DFT results

crystal, space group, theory, result
Ca2AuP, R3m, r2SCAN with spin–orbit coupling, spin splitting of the valence band 0.00 meV; conduction-band spin splitting Δc 180 meV; spin-splitting coefficient α for conduction electrons 0.77 eV Å
B2 Rh5 Y3, "P4/mbm, No. 127", r2SCAN, B0 155 GPa
Mg1 Pd6 Pt1, "Fm-3m, No. 225", r2SCAN, formation energy from the elements -0.3 eV/atom
C13H15CuN3O5, Pc, HSE06, calculated min. direct gap 3.99 eV
Co1 Cu2 Ga1, "F-43m, No. 216", r2SCAN, absorptive part of the interband relative permittivity at 3 eV 7.2; absorptive part of the interband relative permittivity at 5 eV 8.9
Cu3Nb14S24, P1, r2SCAN, volume 18 A^3/atom
UMn2, Fd-3m, r2SCAN, DOS at EF with SOC 1.10 per eV per atom
vaterite-type YBO3, C2/c, r2SCAN, 44 component of the elastic stiffness tensor in Voigt notation 122 GPa; 55 component of the elastic stiffness tensor in Voigt notation 125 GPa; 66 component of the elastic stiffness tensor in Voigt notation 95.7 GPa; 15 component of the elastic stiffness tensor in Voigt notation 1.1 GPa; 25 component of the elastic stiffness tensor in Voigt notation -3.3 GPa; 35 component of the elastic stiffness tensor in Voigt notation 7.9 GPa